First-principles data

r2SCAN+rVV10 gives CdSSeSr (10-17) (space group R3m) a surface energy of 0.62 J m⁻².
r²SCAN predicts that Ge2Lu4O12Zr (space group C2/m) (temperature: 300) has a lattice thermal conductivity along [001] at room temperature obtained by solving the BTE with r2SCAN force constants of 10.65 W/m·K.
r2SCAN+U gives La3Mo4O12 (space group P1) a V/N of 13.5 Å³/atom.
r2SCANh predicts that Rb3Hf3Ge3TaO16 (space group R3m) has a V/N of 20.8 Å³/atom.
r²SCAN gives B2Zr (space group Cmmm) a net spin moment of 0.00 μ_B/atom.
r²SCAN gives LiWSbO6 (space group R3) (remark: without LO-TO splitting) a highest phonon wavenumber at q = 0 (without LO–TO splitting) of 938 cm^-1.
HSEsol predicts that double half-Heusler FeNiSb2Ti2 has a ρ of 7.48 g/cm^3 and an energy relative to the most stable decomposition products of -22 meV/atom.
Boltzmann equation in the hybrid HSE06 predicts that Be2GeN2 (space group Cmc21) (temperature: 300) has an average lattice thermal conductivity at room temperature (HSE06) of 57.3 W/m·K, a HSE06-BTE phonon thermal conductivity at room temperature, minimised over all directions of 34.49 W/m·K, a highest-to-lowest directional ratio of lattice thermal conductivity κl at room temperature obtained by solving the BTE with HSE06 of 2.45, a phonon ⟨Γ/ω⟩ at room temperature (HSE06, BTE) of 0.40 % and a relative coherence contribution to the lattice thermal conductivity at room temperature (BTE, HSE06) of 0.00 %.